Calculated properties

Formula & Symmetry & Case & Theory & Remark & Electron work function [eV] & measured \\
\hline
RuRh(11$\bar{2}$0) & R$\bar{3}$m & slab thickness = 4.0 Å & DFT (PBE) & - & 4.14 & - \\
PdNiGe2 & Pmn21 & (100) surface, 5.4 Å film & PW91 & - & 4.30 & - \\
Au2Cu2InSn & I4mm & (100) surface, 8.0 Å film & DFT (PBE) & - & 4.59 & - \\
Hf2SnS3Se3 & - & P substituting for Se (site 3 of 3) in a sheet, 1 in 9 & SCAN & - & 6.20 & - \\
TiPtSi & Pnma & (001) surface, 14.8 Å film & DFT (PBE) & - & 4.23 & - \\
Ru$_3$Ga(100) & I4/mmm & slab thickness = 7.4 Å & rev-vdW-DF2 & - & 5.10 & - \\
ordered W$_{0.5}$Mo$_{0.5}$N(110) & Pmm2 & slab thickness = 7.0 Å & DFT (PBEsol) & - & 3.89 & - \\
half-Heusler ScAuSn(110) & - & slab thickness = 6.9 Å & DFT (PBE) & - & 4.34 & - \\
Ni$_2$InBi(100) & Pmn2$_1$ & slab thickness = 6.0 Å & DFT (r2SCAN) & - & 4.45 & - \\
ZrTaMo(010) & Cmmm & slab thickness = 13.9 Å & RPBE & - & 4.08 & - \\
RuAl$_2$ & - & (10-10) film, thickness ≈ 15 Å, indexed as {211} in the underlying cubic cell, Ge substituted for the outermost Al & DFT (PBE) & - & 4.51 & - \\
epsilon-TaN(10$\bar{1}$0) & P$\bar{6}$2m & slab thickness = 7.5 Å & DFT (PBEsol) & - & 4.38 & TaN (phase not stated): work function = 4.3 eV (film, approximate, gate metal) \\
β-brass (CuZn) & - & (110) facet, slab thickness = 10.5 Å & DFT (LDA) & - & 4.78 & - \\
ScAsSe$_2$Te & R3m & sheet, number of layers: 3 & optB88-vdW & doubtful & 6.66 & - \\
TiNbN$_2$(001) & I4$_1$/amd & slab thickness = 4.3 Å & DFT (PBEsol) & - & 2.96 & - \\
ordered Zr$_{0.5}$Ti$_{0.5}$Te$_2$ & P2/m & sheet, number of layers: 2 & PBE+D3(BJ) & - & 4.89 & - \\
Zr$_3$RuW$_2$Si$_3$ & - & (010) film, ~12 Å thick ({10-10} of the parent hexagonal lattice), outermost Si replaced by C & DFT (r2SCAN) & - & 3.53 & - \\
MnAlGe & - & (100) film, thickness of about 10 Å, with substitution of the outermost Mn by Cr & DFT (PBE) & - & 4.45 & - \\
MoSi2-type Au$_2$Al(110) & I4/mmm & slab thickness = 7.0 Å & DFT (LDA) & - & 5.11 & - \\
ordered Sn$_{0.5}$Ge$_{0.5}$Sb$_2$Se$_4$ & - & As$_{Se}$ (site 4 of 8) in a sheet, x_As = 12.5% & DFT (LDA) & doubtful & 5.54 & - \\
ordered Co$_2$Hf$_{0.5}$Zr$_{0.5}$Si$_2$(010) & C2/m & slab thickness = 3.7 Å & DFT (PBE) & - & 4.66 & - \\
TiPdGe(10$\bar{1}$0) & P$\bar{6}$2m & slab thickness = 18.9 Å & optB88-vdW & - & 4.46 & - \\
ordered Zr$_{0.8}$Ti$_{0.2}$C(100) & C2/m & slab thickness = 4.7 Å & PW91 & - & 3.21 & - \\
PdNiSi$_2$(010) & Pmc2$_1$ & slab thickness = 17.5 Å & DFT (PBE) & - & 4.22 & - \\